DFT results

When Cu<sub>2</sub>AlBSe<sub>4</sub> in I-4, tetragonal is calculated with DD-RSH-CAM with spin-orbit coupling, the computed DD-RSH-CAM E<sub>g</sub>(min. direct) − E<sub>g</sub>(fundamental) is 0.00 eV.
We ran DD-RSH-CAM with spin-orbit coupling on potassium pentaselenide in P2<sub>1</sub>2<sub>1</sub>2<sub>1</sub>, orthorhombic and found that its computed DD-RSH-CAM E<sub>g</sub>(min. direct) − E<sub>g</sub>(fundamental) is 0.03 eV.
We ran DD-RSH-CAM with spin-orbit coupling on La<sub>3</sub>Zn<sub>3</sub>Ge<sub>2</sub>SbO<sub>14</sub> in P3, trigonal and found that its computed DD-RSH-CAM E<sub>g</sub>(min. direct) − E<sub>g</sub>(fundamental) is 0.03 eV.
We ran DD-RSH-CAM with spin-orbit coupling on RbInO<sub>2</sub> in R-3m, rhombohedral and found that its computed DD-RSH-CAM E<sub>g</sub>(min. direct) − E<sub>g</sub>(fundamental) is 0.20 eV.
We ran DD-RSH-CAM with spin-orbit coupling on Cd<sub>4</sub>Al<sub>6</sub>O<sub>12</sub>Te in I-43m, cubic and found that its computed DD-RSH-CAM E<sub>g</sub>(min. direct) − E<sub>g</sub>(fundamental) is 0.00 eV.
When spinel ZnSc<sub>2</sub>O<sub>4</sub> is calculated with DD-RSH-CAM with spin-orbit coupling, the computed DD-RSH-CAM E<sub>g</sub>(min. direct) − E<sub>g</sub>(fundamental) is 0.00 eV.
We ran DD-RSH-CAM with spin-orbit coupling on BaZnPF in P4/nmm, tetragonal and found that its computed DD-RSH-CAM E<sub>g</sub>(min. direct) − E<sub>g</sub>(fundamental) is 0.00 eV.
When chalcopyrite copper aluminum ditelluride is calculated with DD-RSH-CAM with spin-orbit coupling, the computed DD-RSH-CAM E<sub>g</sub>(min. direct) − E<sub>g</sub>(fundamental) is 0.05 eV.
We ran DD-RSH-CAM with spin-orbit coupling on Mg<sub>2</sub>CdS<sub>3</sub> in Cc, monoclinic and found that its computed DD-RSH-CAM E<sub>g</sub>(min. direct) − E<sub>g</sub>(fundamental) is 0.00 eV.
We ran DD-RSH-CAM with spin-orbit coupling on CaZnTeSe in R3m, rhombohedral and found that its computed DD-RSH-CAM E<sub>g</sub>(min. direct) − E<sub>g</sub>(fundamental) is 0.03 eV.
We ran DD-RSH-CAM with spin-orbit coupling on InAlSeS<sub>2</sub> in Cc, monoclinic and found that its computed DD-RSH-CAM E<sub>g</sub>(min. direct) − E<sub>g</sub>(fundamental) is 0.03 eV.
When Cs<sub>2</sub>Ca<sub>2</sub>Be<sub>3</sub>F<sub>12</sub> in P2<sub>1</sub>3, cubic is calculated with DD-RSH-CAM with spin-orbit coupling, the computed DD-RSH-CAM E<sub>g</sub>(min. direct) − E<sub>g</sub>(fundamental) is 0.00 eV.
We ran DD-RSH-CAM with spin-orbit coupling on silver thioarsenate in Pmn2<sub>1</sub>, orthorhombic and found that its computed DD-RSH-CAM E<sub>g</sub>(min. direct) − E<sub>g</sub>(fundamental) is 0.04 eV.
When CuMg<sub>2</sub>AlSe<sub>4</sub> in I-42m, tetragonal is calculated with DD-RSH-CAM with spin-orbit coupling, the computed DD-RSH-CAM E<sub>g</sub>(min. direct) − E<sub>g</sub>(fundamental) is 0.00 eV.
We ran DD-RSH-CAM with spin-orbit coupling on ordered CdSn<sub>0.5</sub>Ge<sub>0.5</sub>P<sub>2</sub> in I-4, tetragonal and found that its computed DD-RSH-CAM E<sub>g</sub>(min. direct) − E<sub>g</sub>(fundamental) is 0.00 eV.
We ran DD-RSH-CAM with spin-orbit coupling on In3AlO6 in R-3 and found that its computed DD-RSH-CAM E<sub>g</sub>(min. direct) − E<sub>g</sub>(fundamental) is 0.16 eV.
We ran DD-RSH-CAM with spin-orbit coupling on zinc aluminate spinel in Fd-3m, cubic and found that its computed DD-RSH-CAM E<sub>g</sub>(min. direct) − E<sub>g</sub>(fundamental) is 0.00 eV.
When CuPt-type In<sub>0.5</sub>Ga<sub>0.5</sub>P is calculated with DD-RSH-CAM with spin-orbit coupling, the computed DD-RSH-CAM E<sub>g</sub>(min. direct) − E<sub>g</sub>(fundamental) is 0.00 eV.
When calcite-type scandium borate in R-3c, rhombohedral is calculated with DD-RSH-CAM, the computed DD-RSH-CAM E<sub>g</sub>(min. direct) − E<sub>g</sub>(fundamental) is 0.03 eV.
We ran DD-RSH-CAM on Er<sub>2</sub>Si<sub>4</sub>CN<sub>6</sub> in P2<sub>1</sub>/c, monoclinic (remark: 4f levels left out) and found that its computed DD-RSH-CAM E<sub>g</sub>(min. direct) − E<sub>g</sub>(fundamental) is 0.02 eV.
We ran DD-RSH-CAM with spin-orbit coupling on ordered CuGa<sub>0.5</sub>Al<sub>0.5</sub>Te<sub>2</sub> in I-4, tetragonal and found that its computed DD-RSH-CAM E<sub>g</sub>(min. direct) − E<sub>g</sub>(fundamental) is 0.16 eV.